{"formula": "OH adlayer on Si-terminated CoSi₂(111)", "case": "simulation cell of 1.12 nm² in the surface plane", "xc": "r2SCAN+rVV10//rev-vdW-DF2", "remark": "not checked against measurements; lies above a mixture of thinner and denser layers in rev-vdW-DF2", "integral formation energy per adsorbate at 3.6 nm⁻², H₂O(g)/H₂(g) references [eV]": -1.06}
{"formula": "clean amorphous Al₂O₃ surface", "case": "surface O atom (bonded to H and 2 Al; donating an H bond to F; 0.2 Å below the adsorbate-free surface's top heavy atom) beside reacted HF (split into F (on Al) and H (on O)), coverage = 0.90/nm2", "xc": "r2SCAN ΔSCF on r2SCAN+rVV10 geometries", "remark": "its lab check passed, but had no case like this; one small patch, and a learned potential made the glass; other products may be lower", "O 1s core ionization energy (relative to the vacuum level of the surface with no adsorbate, calibrated using one experimental peak) [eV]": 538.16, "ΔBE(O 1s) vs. the substrate peak [eV]": 1.29, "initial-state O 1s chemical shift referenced to the substrate signal [eV]": 0.50, "screening component of the substrate-referenced oxygen 1s binding-energy shift [eV]": 0.79}
{"formula": "regular Ga-O bond near the interface of amorphous Al2O3 on β-Ga2O3(-201)", "case": "1.8 Å into the β-Ga2O3 from interface 1, total charge 0, reaction: Ga-O + H2 → Ga-H + H-O", "xc": "r2SCAN", "remark": "one path at one site in one model; an end point may not be fully relaxed; the products have a lower arrangement; not checked against measurements", "EFS relative to neutral site + H₂(g) [eV]": 3.11}
{"formula": "amorphous InGaZnO₄ quenched at 3 K/ps", "case": "random O atom, pristine", "xc": "LAK with a full core hole on r2SCAN geometries", "remark": "such values missed their lab check; a learned potential made the glass", "site-averaged O K-edge XANES onset energy (3 sites with 2 In, 1 Ga, and 1 Zn nearest neighbors, 0.25 Mb cross-section criterion, 1 eV broadening, energy scale aligned with the measured ZnO peak) [eV]": 531.98, "average O K-edge XAS onset for the 3 atoms with 3 In and 1 Ga nearest neighbors (σ_abs = 0.25 Mb, 1 eV broadening, calibrated against the measured peak of ZnO) [eV]": 532.08, "site-averaged O K-edge XANES onset energy (3 sites with 1 In, 1 Ga, and 1 Zn nearest neighbors, 0.25 Mb cross-section criterion, 1 eV broadening, energy scale aligned with the measured ZnO peak) [eV]": 531.88, "normalized first moment of the O K-edge absorption spectrum over 528–548 eV (1 eV broadening, calibrated to the measured ZnO peak, 32-site average) [eV]": 538.48, "min E_centroid across 32 sites for O K-edge XAS (528–548 eV, 1 eV broadening, calibrated on the measured ZnO peak) [eV]": 537.64, "centre of gravity of the oxygen K-edge X-ray absorption from 528 to 548 eV, with 1 eV broadening and the energy scale set by the measured ZnO peak, largest of 32 site values [eV]": 539.11}
{"formula": "Si (silicon)", "sg": "Fd3̄m", "case": "constant hydrostatic P = −2 GPa, (111)[112̄] shear, other σij relaxed, stress and strain referenced to the state under P alone", "xc": "r2SCAN", "strain perpendicular to the slip plane at a shear strain of 42% [%]": -1.8, "strain perpendicular to the slip plane at a shear strain of 45.5% [%]": -2.4}
{"formula": "the gas-phase ligand exchange Si(CH3)4 + BH3 → SiH(CH3)3 + BH2CH3", "xc": "ωB97X-D3(BJ)", "entropy of the singlet transition state relative to the separated reactants at 298 K and 1 bar [J/(mol K)]": -144.4, "ΔZPE‡ (singlet, relative to separated reactants) [kJ/mol]": 17.6}
{"formula": "gaseous MoO2(NEt2)⁻", "case": "singlet, anion of: (diethylamido)dioxomolybdenum", "xc": "ωB97X-D3(BJ)", "ZPVE [eV]": 3.944}
{"formula": "Si(nPr)(OMe)3 adsorbed on Ru(0001), with a quarter layer of O in hcp hollows (2×2)", "case": "molecular adsorbate, areal density 0.57 nm⁻²", "xc": "r2SCAN+rVV10", "distortion energy of the surface on adsorption [eV]": 0.15, "distortion energy of the adsorbate, E_dist,ads [eV]": 0.27, "interaction term of the adsorption energy, with adsorbate and surface in their deformed geometries [eV]": -2.09, "Ec^nl contribution to E_ads [eV]": -0.94}